At the optB86b-vdW level, HfZr3O8 (No. 47) (at 9 GPa) (remark: doubtful) shows a hole eff. mass (directional harmonic avg.) of 0.711 m₀. At the WC level, CaPbH4 (P-6m2) (remark: doubtful: it includes the strain energy of another functional's geometry) shows a heat of formation of -0.12 eV atom⁻¹. At the PET-OMat-S (machine-learned potential) level, Ni4AgCuBi2 (No. 6) (remark: doubtful: it relaxed to a cell whose proportions differ from the given one's by over 8%) shows a polycrystalline shear modulus in the Voigt-Reuss-Hill approximation of 18.47 GPa and an isotropic Young's modulus in the Voigt–Reuss–Hill (VRH) scheme of 51.73 GPa. At the HSE06@PBE level, BaAlSiH (No. 156) shows a computed minimum vertical band gap of 1.540 eV. According to GFN1-xTB (tight binding), zinc-blende SiGe (+2.4% biaxial strain in the (110) plane) has a lowest q = 0 optical phonon frequency ν_opt (minus sign if imaginary) of 299.6 cm⁻¹. According to PBE+D3(BJ), 1T-tantalum diselenide (-1% biaxial strain in the (0001) plane) has a lowest q = 0 optical phonon frequency ν_opt (minus sign if imaginary) of 156.6 cm⁻¹. At the GW (G0W0@PBE) level, MgSiN2 (R3m) (+3% biaxial strain in the (0001) plane) shows a computed bandgap of 2.59 eV. In experiments on unstrained MgSiN2 (Pna21), the band gap is 5.6 eV (X-ray emission and absorption). According to PBEsol, Al5P3As2 (R3m) (on the lattice of Ga5P3As2) has a hole eff. mass (directional harmonic avg.) of 0.348 m₀.